Computed values

| crystal | system | functional | remark | result |
|---|---|---|---|---|
| an In vacancy near the interface of Al2O3 on cation-terminated In0.5Ga0.5As(001) | 9.3 Å into the In0.5Ga0.5As from interface 2, the lower cation-terminated (001) face of In0.5Ga0.5As against Al2O3, at a site bonded to 4 As | r²SCAN | one site in one model; one charge is only metastable; the defect moves or rebonds away from this site; not converged with the cell's size; the same calculation in HSE06 missed its lab check | Fermi level position above the In0.5Ga0.5As VBM where the stable charge state changes between +1 and 0 0.42 eV; Fermi level position above the In0.5Ga0.5As VBM where the stable charge state changes between 0 and -1 -0.09 eV |
| P vacancy near the pseudomorphic In0.5Ga0.5As/InP(001) interface | 2.3 Å into the InP from interface 1, at a site bonded to 4 In | HISS | one site in one model; the same calculation in HSE06 missed its lab check | Fermi level position above the In0.5Ga0.5As VBM where the stable charge state changes between +1 and -1 0.82 eV |